Calculated properties

Task: estimate the r2SCAN with HSE06 band edges result for C on O's site in Tm6UO12 (R-3) (site 18f at 0.03 0.2 0.89) (remark: further charges may be stable; 4f levels left out).
Answer: transition level above valence band (+4/+3) 1.81 eV, transition level below conduction band (+4/+3) 1.91 eV, transition level above valence band (+3/+1) 2.50 eV and transition level below conduction band (+3/+1) 1.22 eV

Q: What does HSE06 hybrid DFT give for Nb2O2F3 (100) (C2/c) (terminated by half a layer of F, with F and Nb beneath, from the bulk band edges)?
A: The ionization energy is 6.01 eV.

Q: What does r2SCAN with HSE06 band edges give for a substitutional Sn impurity at the In site in InVO4-III (at the allowed chemical potentials that minimize its formation energy)?
A: The formation energy with Fermi level at valence band top (charge +1) is -2.67 eV, the formation energy with Fermi level at valence band top (charge 0) is 1.14 eV and the formation energy with Fermi level at valence band top (charge -1) is 5.04 eV.

Task: estimate the r2SCAN+rVV10 result for BaMg2Se3 (010) (Immm) (BaMg2Se3-terminated, with BaMg2Se3 beneath).
Answer: surface energy 0.50 J/m²

Q: What does r2SCAN meta-GGA give for the (010) surface of Ni3Sb (Pmmn) (ending in half a plane of Ni over NiSb)?
A: The work function is 4.50 eV.

Task: estimate the r2SCAN meta-GGA result for the (001) surface of YPdGa2 (Cmcm) (ending in Ga over YPd).
Answer: work function 4.00 eV

Q: What does DD-RSH-CAM give for a substitutional Si impurity at the B site in CaB5O8(OH)·H2O (P2_1/c) (on the 4e position, fractional coordinates 0.32, 0.05, 0.65)?
A: The transition level above valence band (+1/-1) is 6.89 eV and the transition level below conduction band (+1/-1) is 3.25 eV.

Task: estimate the r2SCAN with HSE06 band edges result for a N vacancy defect in Ba2Si5N8 (Pmn2_1) (2a (0, 0.8, 0.84), allowed μi giving the lowest defect ΔHf).
Answer: formation energy with Fermi level in mid gap 1.65 eV

Q: What does r2SCAN meta-GGA give for W3Al (100) (Pm-3n) (terminated by half a layer of W, with W2Al beneath)?
A: The surface energy is 3.22 J/m².

Task: estimate the r2SCAN meta-GGA result for Tb2Ni2Zn (011) (Immm) (Tb-terminated, with Ni beneath).
Answer: outer atoms move out from slab middle (Tb) 0.06 Å

Task: estimate the r2SCAN meta-GGA result for SrMnRhGe2 (001) (I-4m2) (Ge-terminated, with MnRh beneath).
Answer: work function 4.76 eV

Q: What does r2SCAN meta-GGA give for NbFe6Al5 (011) (Immm) (Al-terminated, with Fe, Al and Fe beneath and, on the other side, Fe-terminated, with Al, Fe and Nb beneath)?
A: The mean surface energy is 2.26 J/m² and the mean tensile surface stress averaged over directions is 1.5 N/m.

Task: estimate the HSE06 hybrid DFT result for a Mg vacancy defect in rock-salt MgO.
Answer: transition level above valence band (+2/+1) 0.03 eV, transition level below conduction band (+2/+1) 6.51 eV, transition level above valence band (+1/0) 0.34 eV, transition level below conduction band (+1/0) 6.20 eV, transition level above valence band (0/-1) 0.75 eV and transition level below conduction band (0/-1) 5.79 eV

Q: What does r2SCAN+rVV10 with HSE06 band edges give for a Br vacancy defect in BaThBr6 (Pmma) (Wyck. 2f, x/a = 0.25, y/b = 0.5, z/c = 0.04) (remark: further charges may be stable)?
A: The zero phonon line (hole capture at charge 0) is 3.22 eV, the relaxation energy (hole capture at charge 0) is 0.58 eV, the mean phonon energy (hole capture at charge 0) is 18 meV, the lower bound on the Huang Rhys factor (hole capture at charge 0) is 32.6, the classical barrier to nonradiative capture (hole capture at charge 0) is 3.02 eV and the emission peak if radiative (hole capture at charge 0) is 2.65 eV.

Q: What does r2SCAN meta-GGA give for beta-PaH3 (210) (terminated by 2 H, with PaH2 beneath)?
A: The work function is 2.81 eV.

Task: estimate the r2SCAN meta-GGA result for Cu6Sn5 (102) (C2/c) (Sn-terminated, with Cu6Sn3 beneath).
Answer: outer atoms move out from slab middle (Sn) 0.00 Å